Formula & Symmetry & Case & Functional & Remark & Result \\
\hline
Pt$_6$AgAuZn$_4$ & I4/mmm, #139 & - & GGA-PBEsol & - & lowest optical phonon at the zone centre (negative if imaginary) 58.37 cm⁻¹ \\
Pb2Hf2ZrO8 & C2/m & at 5 GPa & WC & - & hole mass (harmonic mean over directions) 0.733 m_e \\
Hf$_2$PdZn & Fm$\bar{3}$m, #225 & - & PET-MAD-S 1.6 (machine-learned potential) & without LO-TO splitting & highest zone-center phonon 158 cm⁻¹ \\
Ti$_2$RuNiSb$_2$ & I$\bar{4}$2d, #122 & - & HSE06 & - & calculated smallest direct gap 0.998 eV \\
manganese aluminum (MnAl) & Pm$\bar{3}$m, #221 & +0.75% uniaxial strain along [111] & r²SCAN & doubtful & volume 13.9 Å³ per atom \\
LiAlSe2 & Aem2 & - & LDA & - & formation energy -1.03 eV per atom \\
B1 neptunium monosulfide & - & +0.8% biaxial strain in the (001) plane & HSE06 & - & calculated band gap 0.00 eV \\
CsAg$_2$CdF$_5$ & Immm, #71 & - & GGA-PBEsol & - & volume 17.4 Å³ per atom \\